Within r2SCAN+rVV10, N-covered Al(111) at a coverage of 4.8 N atoms/nm², starting from the clean surface (0.83 nm² cell) (remark: a rebuilt layer, which a real surface needn't reach) is found to have a pre-modification average Al–Al back-bond distance (bonds that remain unbroken) at surface Al sites that bind 1 added N of 2.833 Å and a d$_{bb}$(Al–Al), mean over intact back bonds, after modification, surface Al bonded to 1 added N of 2.868 Å.